Crystal & System & Method & Remark & Result \\
\hline
H interstitial in 1:1:1 (In:Sn:Zn) amorphous In-Sn-Zn oxide & 150-atom cell, configuration 6 & HISS + transition-state theory with r2SCAN prefactors & a learned potential made the glass; the activation energy is too high, to judge by measurements on In-Ga-Zn oxides & lg(D / cm² s⁻¹) at 100 °C for q = +1 -22.1; lg(D / cm² s⁻¹) at 200 °C for q = +1 -17.7; lg(D / cm² s⁻¹) at 300 °C for q = +1 -14.8; lg(D / cm² s⁻¹) at 400 °C for q = +1 -12.7 \\
interstitial hydrogen in amorphous tin zinc oxide (Sn:Zn = 1:2) & average over samples & DD-PBE0 + transition-state theory with r2SCAN prefactors & a learned potential made the glass; the activation energy is too high, to judge by measurements on In-Ga-Zn oxides & log10 of the defect diffusion coefficient in cm²/s at 100 °C, with the Fermi level at the CBM and trapping at charge -1 -18.8; log10 of the defect diffusion coefficient in cm²/s at 200 °C, with the Fermi level at the CBM and trapping at charge -1 -15.1; log10 of the defect diffusion coefficient in cm²/s at 300 °C, with the Fermi level at the CBM and trapping at charge -1 -12.7; log10 of the defect diffusion coefficient in cm²/s at 400 °C, with the Fermi level at the CBM and trapping at charge -1 -11.0 \\
H interstitial in amorphous InGaZnO$_{4}$ (cooling rate 270 K/ps) & 168-atom cell, configuration 8 & HSE06 (relaxed in HSE06) + transition-state theory with r2SCAN prefactors & a learned potential made the glass; the activation energy is too high, to judge by measurements & lg(D / cm² s⁻¹) at 100 °C for q = +1 -15.8; lg(D / cm² s⁻¹) at 200 °C for q = +1 -12.8 \\
interstitial H in amorphous In2O3 (in cells of 150 atoms) & 150-atom sample no. 5 & HISS + transition-state theory with r2SCAN prefactors & a learned potential made the glass; the activation energy is too high, to judge by measurements on In-Ga-Zn oxides & lg(D / cm² s⁻¹) at 100 °C for q = +1 -16.9; lg(D / cm² s⁻¹) at 200 °C for q = +1 -13.4; lg(D / cm² s⁻¹) at 300 °C for q = +1 -11.1; lg(D / cm² s⁻¹) at 400 °C for q = +1 -9.6 \\
interstitial hydrogen in amorphous indium tungsten oxide (In:W = 14:1) & 156-atom cell, configuration 2 & r2SCAN + transition-state theory & a learned potential made the glass; the activation energy is too high, to judge by measurements on In-Ga-Zn oxides & lg(D / cm² s⁻¹) at 100 °C for q = +1 -14.6; lg(D / cm² s⁻¹) at 200 °C for q = +1 -11.9; lg(D / cm² s⁻¹) at 300 °C for q = +1 -10.1; lg(D / cm² s⁻¹) at 400 °C for q = +1 -8.8 \\
H interstitial in 3:1:2 (In:Ga:Zn) amorphous In-Ga-Zn oxide & 168-atom cell, configuration 5 & r2SCAN + transition-state theory & a learned potential made the glass; the activation energy is too high, to judge by measurements & lg(D / cm² s⁻¹) at 100 °C for q = +1 -16.2 \\
interstitial hydrogen in amorphous indium magnesium oxide (In:Mg = 5:1) & average over samples & HSE06 (relaxed in HSE06) + transition-state theory with r2SCAN prefactors & a learned potential made the glass; the activation energy is too high, to judge by measurements on In-Ga-Zn oxides & log10 of the defect diffusion coefficient in cm²/s at 100 °C, with the Fermi level at the CBM and trapping at charge -1 -18.2; log10 of the defect diffusion coefficient in cm²/s at 200 °C, with the Fermi level at the CBM and trapping at charge -1 -14.7; log10 of the defect diffusion coefficient in cm²/s at 300 °C, with the Fermi level at the CBM and trapping at charge -1 -12.4; log10 of the defect diffusion coefficient in cm²/s at 400 °C, with the Fermi level at the CBM and trapping at charge -1 -10.8 \\
interstitial H in amorphous In-Ga-Sn oxide (In:Ga:Sn = 4:1:1) & 155-atom sample no. 3 & r2SCAN + transition-state theory & a learned potential made the glass; the activation energy is too high, to judge by measurements on In-Ga-Zn oxides; the highest saddle's energy is only estimated & lg(D / cm² s⁻¹) at 100 °C for q = +1 -18.7; lg(D / cm² s⁻¹) at 200 °C for q = +1 -15.2; lg(D / cm² s⁻¹) at 300 °C for q = +1 -12.9; lg(D / cm² s⁻¹) at 400 °C for q = +1 -11.3 \\
H interstitial in 3:1:2 (In:W:Zn) amorphous In-W-Zn oxide & 155-atom cell, configuration 2 & r2SCAN + transition-state theory & a learned potential made the glass; the activation energy is too high, to judge by measurements on In-Ga-Zn oxides & log10 of the defect diffusion coefficient in cm²/s at 100 °C, with the Fermi level at the CBM and trapping at charge -1 -15.9; log10 of the defect diffusion coefficient in cm²/s at 200 °C, with the Fermi level at the CBM and trapping at charge -1 -13.1; log10 of the defect diffusion coefficient in cm²/s at 300 °C, with the Fermi level at the CBM and trapping at charge -1 -11.3; log10 of the defect diffusion coefficient in cm²/s at 400 °C, with the Fermi level at the CBM and trapping at charge -1 -10.0 \\
interstitial hydrogen in amorphous gallium zinc oxide (Ga:Zn = 1:5) & average over samples & HSE06 (relaxed in HSE06) + transition-state theory with r2SCAN prefactors & a learned potential made the glass; the activation energy is too high, to judge by measurements & log10 of the defect diffusion coefficient in cm²/s at 100 °C, with the Fermi level at the CBM and trapping at charge -1 -18.4 \\
interstitial hydrogen in amorphous indium gallium oxide (In:Ga = 1:2) & average over samples & DD-PBE0 + transition-state theory with r2SCAN prefactors & a learned potential made the glass; the activation energy is too high, to judge by measurements & lg(D / cm² s⁻¹) at 100 °C for q = +1 -19.1; lg(D / cm² s⁻¹) at 200 °C for q = +1 -15.4; lg(D / cm² s⁻¹) at 300 °C for q = +1 -12.9 \\
interstitial H in amorphous SnO2 & 156-atom sample no. 4 & HISS + transition-state theory with r2SCAN prefactors & a learned potential made the glass; the activation energy is too high, to judge by measurements on In-Ga-Zn oxides & lg(D / cm² s⁻¹) at 100 °C for q = +1 -17.7; lg(D / cm² s⁻¹) at 200 °C for q = +1 -14.4; lg(D / cm² s⁻¹) at 300 °C for q = +1 -12.3; lg(D / cm² s⁻¹) at 400 °C for q = +1 -10.9 \\